First-principles data

Sc6CoZn5 intermetallic (space group Immm, #71) by r²SCAN -> density of states within about 0.4 eV of the Fermi energy 0.622 states/eV per atom